We ran rSCAN on the (110) facet of SrBa3 [Fm-3m] (3.4 Å thick) and found that its workfunction is 2.49 eV.
When neutral antisite Si on the Ge sublattice in Si2GeN4 [P2_1/m] (42-atom supercell) is calculated with GGA-PBEsol, the theoretical maximum gap around the Fermi energy is 3.640 eV and the theoretical occupied-unoccupied gap is 3.640 eV.
When a thin (10-10)-oriented layer of ReTiSi (about 8 Å thick, orientation given in the ordered crystal's axes, with cobalt in place of the outermost rhenium) is calculated with GGA-PBEsol, the mean nearest-neighbour distance is 2.403 Å, the geometric thickness (center to center of the outermost atoms) is 6.005 Å and the minimum distance d_min from a substitution site to any atom in the rest of the slab is 2.295 Å.
When PtNiGeSi [Pmc21] is calculated with MACE-MPA-0 (machine-learned potential) (remark: without LO-TO splitting), the highest phonon wavenumber at q = 0 (without LO–TO splitting) is 357 1/cm.
When the (010) surface of AuAg [Pmmn] (12.1 Å film) is calculated with GGA-PBE (remark: doubtful: it includes the strain energy of another functional's geometry), the surface energy per unit area is 0.82 J m⁻².
We ran GGA-PBEsol on Cr3VB3C [Amm2] and found that its N(E) within ~0.2 eV of E_F is 0.656 states/eV per atom.
When Sn4Sr3BaO12 [P-42m] is calculated with GGA-PBE, the cell volume per atom is 13.9 A^3/atom.
We ran GGA-PBEsol on CsBC7 [Amm2] and found that its Voigt–Reuss–Hill shear modulus is 57.04 GPa and its isotropic Young's modulus in the Voigt–Reuss–Hill (VRH) scheme is 143.6 GPa.